F on O's site in amorphous Ga-Zn oxide (Ga:Zn = 1:5) (Fermi level at the conduction band minimum, against ½F2 and ½O2) was studied in DD-PBE0 (remark: a learned potential made the glass; not checked against measurements; some of its traps are shallow in r2SCAN, and may ionise in a larger cell), where its std. dev. of formation energy over sites, q = -1 equals 0.40 eV.